Crystal  Space group  Functional  Ba 5p electron count per atom (filled states)  Centroid of the occupied Ba 5p PDOS (E_VBM = 0) [eV]  La 5d electron count per atom (filled states)  La 4f electron count per atom (filled states)  Centroid of the occupied La 4f PDOS (E_VBM = 0) [eV]  Cl 3p electron count per atom (filled states)
LaBaNaCl₆  P3̄1c  r²SCAN+rVV10  6.0  -10.20  1.5  0.2  -0.49  5.6